ordered Cd0.25Hg0.75Se (space group #121), arsenic at the selenium position (AsSe), 1 of 16 replaced by r²SCAN (remark: doubtful: the moment doesn't fit the electron count, so bands are partly filled on this k-mesh) -> net spin moment of the cell 0.500 μB, largest spin moment on one atom 0.117 μB
Y2FeCo3 (space group P63/mmc), (10-10) surface, 8.8 Å film by HISS (remark: doubtful: it includes the strain energy of another functional's geometry) -> surface energy 0.8 J/m²
Zn3TeS2 (space group #36) by GGA-PBEsol -> hole mass (harmonic mean over directions) 0.424 m_e, energy of mixing from ZnTe and ZnS in the P63mc structure 28.05 meV/atom
TaZrS4 (tantalum zirconium sulfide) (space group #10) by r2SCAN+D3(BJ) -> lattice constant a 5.874 Å, lattice constant b 3.490 Å, lattice constant c 6.095 Å
Zr-Au compound Zr8Au (space group #139), (0 0 1) face, 8.4 Å slab by EAM (force field) -> surface energy 1.3 J/m²
SnGeSiO6 (space group #149) by rigid-ion Morse (force field) -> bulk modulus 246 GPa
La2AgCu3As4 (lanthanum silver copper arsenide) (space group #21) by LDA -> density of states within about 0.4 eV of the Fermi level 0.217 states/eV per atom
Li-In compound Li3In2 (space group #166), (10-11) face, 3.9 Å slab by GGA-PBEsol -> mean distance to the nearest neighbour 2.884 Å, distance between the film's outermost nuclei 3.576 Å, shortest distance between two atoms 2.837 Å
Ni-Ag-Cu-Al compound NiAgCu4Al2 (space group #160) by EAM (force field) -> volume 14 Å³ per atom
Mg-Pt-In compound MgPtIn4 (space group #140), (1 0 0) face, 6.9 Å slab by vdW-DF2 -> work function 4.2 eV
Sn3Si4C3 (space group #1), neutral carbon monovacancy (VC) (site 3 of 3), 30-atom simulation cell by r²SCAN -> density of states within about 0.4 eV of the Fermi level 0.181 states/eV per atom
Mg-Sc-Ga compound MgScGa (space group #189) by MACE-MPA-0 (machine-learned potential) -> shear modulus (Hill average) 43.53 GPa, Young's modulus (Hill average) 107.5 GPa, elastic constant C11 112.8 GPa, elastic constant C12 34.90 GPa, elastic constant C13 52.28 GPa, elastic constant C33 103.2 GPa
CoCuAl5 (space group R3m), (11-20) surface, 5.6 Å film by r²SCAN -> work function 4.3 eV
K4InBrCl4 (space group #8) by PET-OMAD-S (machine-learned potential) -> highest zone-centre vibration of the computed cell 151.8 cm⁻¹, energy of mixing from K4InBr5 and K4InCl5 in the I4/m structure 3.554 meV/atom
Li2MgCl4 (space group Cmmm), Sb substituting for Mg, 1 in 4 by GGA-PBEsol -> net spin moment of the cell 1 μB, largest spin moment on one atom 0.327 μB
Li2TlICl2 (space group #121) by WC -> calculated band gap 3.0 eV